LaHfNi4Al2 [P-6m2]
functional: DFT (r2SCAN)
DOS at E_F: 0.73 per eV per atom